According to PBEsol+SOC, the point defect Gd$_{Ti}$ in ramsdellite-type titania (site fraction 1/8) has a net spin moment of the cell of 5.991 μB, a largest spin moment on one atom of 6.533 μB and a largest orbital moment on one atom, in size of 0.013 μB. According to MS0, W substituting for Si in HfSiO4 (space group I41/amd) (1 in 8) has a net spin moment of the cell of 1.999 μB and a largest spin moment on one atom of 1.341 μB. At the r2SCAN meta-GGA level, a (110)-oriented surface of RhRu$_{4}$Ti$_{5}$ (space group P4/mmm) (4.3 Å thin film) shows a surface energy of 2.4 J/m². At the r2SCAN meta-GGA level, the point defect H$_{i}^{×}$ in Hf$_{6}$NiSe$_{2}$ (space group P31m) (calculated in a cell of 27 atoms) shows a largest shift of a host atom of 0.071 Å. According to r2SCAN meta-GGA, the point defect Ge$_{Sn}$ (5-fold site) in Ag$_{4}$Ba$_{2}$InSn$_{3}$ (space group C222) (site fraction 1/9) has a lattice constant a of 6.795 Å, a lattice constant b of 6.795 Å, a lattice constant c of 11.46 Å, a mean distance from the doped site to its 5 nearest neighbours of 2.656 Å and a change in volume per atom of -1.304 %. According to DFT (PBEsol), a (10-10)-oriented surface of Ge$_{2}$SiSn (space group P-3m1) (H-passivated thin film, t = 14.3 Å) (remark: doubtful: the gap is so narrow that the bands may be crossed or inverted) has a calculated band gap of 0.1 eV. At the DFT-LDA level, a neutral Sn-on-Mg antisite (next to 12 Mg) in Mg14YSn (space group P-6m2) (32-atom cell) shows a density of states within about 0.4 eV of the Fermi level of 0.521 states/eV per atom. According to r2SCAN meta-GGA, a (100) thin film of HfMn$_{2}$P$_{2}$ (with a thickness of about 8 Å, orientation given in the ordered crystal's own axes) has a net moment of 0.7 μB per atom. At the MACE-MPA-0 (machine-learned potential) level, a (100)-oriented surface of Ni$_{2}$Pt (space group C2/m) (3.9 Å thin film) shows a surface energy of 2.1 J/m². According to HISS, a (100)-oriented surface of PdSi$_{2}$Zr$_{2}$ (space group Immm) (5.7 Å thin film) has a density of states within about 0.2 eV of the Fermi level of 0.453 states/eV per atom. At the DFT-LDA level, a sheet of HRhS2 (space group Pmn21) (1 layer) shows a cleavage energy of 0.4 J/m². According to HSEsol, a (110)-oriented surface of CuMgNiSc (space group F-43m) (4.4 Å thin film) (remark: doubtful: it includes the strain energy of another functional's geometry) has a surface energy of 1.3 J/m². At the DFT (PBEsol) level, a (101)-oriented surface of Co$_{2}$Ni$_{4}$Zr (space group I4/mmm) (3.7 Å thin film) shows a mean distance to the nearest neighbour of 2.355 Å, a distance between the film's outermost nuclei of 2.137 Å and a shortest distance between two atoms of 2.250 Å. At the r2SCAN meta-GGA level, Ge substituting for As in Ga3AlP2As2 (space group P-4m2) (1 in 8) (remark: doubtful) shows a net spin moment of the cell of 0.325 μB and a largest spin moment on one atom of 0.068 μB. At the r2SCAN meta-GGA level, Ag$_{4}$CuSc (space group R3m) shows a calculated band gap of 0.0 eV. At the r2SCAN meta-GGA level, the point defect Al$_{Ti}^{×}$ (site 2 of 2) in AlGaN$_{2}$Ti$_{4}$ (space group P-6m2) (calculated in a cell of 32 atoms) shows a mean outward shift of the defect site's first shell of neighbours of -0.050 Å and a largest shift of a host atom of 0.051 Å. According to WC, the point defect Ag$_{Zn}$ in SrZn$_{2}$ (space group P6/mmm) (site fraction 1/24) (remark: doubtful: it includes the strain energy of another functional's geometry) has a substitution energy of -0.2 eV. According to PET-MAD-S 1.6 (machine-learned potential), a (010)-oriented surface of Ag$_{2}$CaF$_{8}$Zn (space group C2/m) (10.3 Å thin film) has a surface energy of 0.4 J/m². According to DFT (PBEsol), SiTbTi (space group P4/nmm) has a net moment of 2.0 μB per atom. According to DFT (PBEsol), the point defect Be$_{Si}$ in ditantalum silicide (space group I4/mcm) (Be doping level: 25%) has a density of states within about 0.4 eV of the Fermi level of 0.511 states/eV per atom. At the HSE06 hybrid DFT level, the (100) surface of Sc2AlSi2 (space group P4/mbm) (13.1 Å film) (remark: doubtful: it includes the strain energy of another functional's geometry) shows a surface energy of 1.5 J/m². At the r2SCAN meta-GGA level, a neutral Zn vacancy (site 6 of 6) in Zn6S3SeTe2 (space group Cm) (24-atom cell, from the pure elements) (remark: doubtful) shows a defect formation energy of 2.8 eV. At the AM05 level, the point defect Ag$_{Pd}$ (10-fold site) in GePd$_{2}$Si (space group P4mm) (site fraction 1/16) (remark: doubtful: it includes the strain energy of another functional's geometry) shows a substitution energy of 1.8 eV. At the HSE06 hybrid DFT level, the point defect Cr$_{Al}$ in aluminium diboride (space group P6/mmm) (Cr doping level: 12.5%) (remark: doubtful) shows a net spin moment of the cell of 2.526 μB and a largest spin moment on one atom of 2.639 μB. At the rVV10 level, a freestanding sheet of AsClSe (space group C2/m) (number of layers: 1) shows a cleavage energy of 0.3 J/m². At the r²SCAN+SOC level, the point defect W$_{Rh}$ in L12 Rh$_{3}$Ta (site fraction 1/24) shows a density of states within about 0.4 eV of the Fermi level of 0.569 states/eV per atom. According to r2SCAN meta-GGA, a (001)-oriented surface of Pt$_{8}$Ta (space group I4/mmm) (7.8 Å thin film) has a work function of 5.3 eV. At the HSE06 hybrid DFT level, GaO$_{3}$V (space group P6$_{3}$/mmc) shows a calculated band gap of 2.8 eV. At the WC level, a (110)-oriented surface of Al$_{2}$La$_{3}$Mg (space group P4/mmm) (10.6 Å thin film) shows a density of states within about 0.2 eV of the Fermi level of 0.982 states/eV per atom. According to HSE06 hybrid DFT, K$_{2}$Li$_{2}$SSe (space group P4mm) has a calculated widest gap near the Fermi level of 3.780 eV and a calculated gap between filled and empty levels of 3.780 eV. At the HSE06 hybrid DFT level, the point defect Mn$_{I}^{×}$ in GeI$_{6}$Mn$_{2}$ (space group P-31m) (calculated in a cell of 27 atoms) (remark: not the ground state) shows a calculated widest gap near the Fermi level of 1.939 eV, a calculated gap between filled and empty levels of 1.939 eV, a net spin moment of the cell of 32 μB and a largest spin moment on one atom of 4.675 μB. According to optB86b-vdW, Ir$_{2}$NiSi$_{3}$Ti$_{3}$ (space group P-62m) has a density of states within about 0.4 eV of the Fermi level of 0.688 states/eV per atom.